We ran MACE-MPA-0 (machine-learned potential) on Cs₄LiNi₅S₈ (Cm) (far pair) and found that its pair interaction energy E_int (negative values indicate attraction) is -0.046 eV.